* HfAuIn (F-43m): r²SCAN net spin moment 0.00 Bohr magnetons per atom
* GaN6Re3 (P6322): r²SCAN net spin moment 0.00 Bohr magnetons per atom
* Ga6GdO36Y17 (P1): r²SCAN (remark: the magnetic order is undecided) net spin moment 0.12 Bohr magnetons per atom
* Ac2O3 (actinium oxide) (I-42d): r²SCAN net spin moment 0.00 Bohr magnetons per atom